Calculated properties

HSE06 on r2SCAN geometries gives an O atom (bonded to 2 In and 2 Zn; 2.62 Å from the defect) at an O vacancy (charge 0; the missing O was bonded to 2 In and 2 Zn; nearest metals In at 1.5 Å, Zn at 2.0 Å, In at 2.5 Å, Zn at 2.5 Å and Zn at 3.3 Å) in amorphous In-Zn oxide (In:Zn = 1:5) (remark: such values missed their lab check; a learned potential made the glass; includes a lasting rearrangement of the glass) a nuclear quadrupole coupling constant C_Q of ¹⁷O of 3.59 MHz.
r2SCAN gives an O atom (bonded to 2 In and 1 Ga at 1.87 to 2.19 Å) in non-crystalline In-Ga oxide of metal composition In:Ga = 1:1 (pristine, quenched model 7) (remark: such values missed their lab check; a learned potential made the glass) a nuclear quadrupole coupling constant C_Q of ¹⁷O of 4.77 MHz and a quadrupolar asymmetry parameter ηQ of 0.69.
r2SCAN gives an O atom (bonded to 2 Ga and 1 Zn; 3.91 Å from the defect) at an O vacancy holding two H (charge +2; as one H on metal and a hydroxyl; the missing O was bonded to 2 Ga and 1 Zn; nearest metals Ga at 1.7 Å, Ga at 1.9 Å, Zn at 2.3 Å, Zn at 2.7 Å and Ga at 3.4 Å) in non-crystalline Ga-Zn oxide of metal composition Ga:Zn = 1:1 (remark: such values missed their lab check; a learned potential made the glass) a nuclear quadrupole coupling constant C_Q of ¹⁷O of 4.93 MHz and a quadrupolar asymmetry parameter ηQ of 0.29.
HSE06 on r2SCAN geometries gives an O atom (bonded to 3 In and 1 Ga; to 2 In and 1 Ga without the defect; 2.40 Å from the defect) at interstitial H (charge -1; as H on metal; nearest metals Ga at 1.8 Å, In at 2.0 Å, In at 2.1 Å, Ga at 3.0 Å and Ga at 3.6 Å) in non-crystalline In-Ga oxide of metal composition In:Ga = 1:2 (remark: such values missed their lab check; a learned potential made the glass; usually not the lowest form at this charge) a nuclear quadrupole coupling constant C_Q of ¹⁷O of 2.71 MHz.